DFT (PBEsol) gives Mg3CdS4 (space group P-43m) a volume per atom of 23.1 Å^3/atom.
DFT (r2SCAN) gives LaYAl2 (space group P4/mmm) a volume per atom of 25.5 Å^3/atom.
DFT (PBEsol) gives CsRbSr2Bi2 (space group P4mm) a formation enthalpy of -0.71 eV per atom.
M06-SX predicts that Au5Sn2 (space group P4/mmm, No. 123) has a calculated energy band gap of 0.00 eV.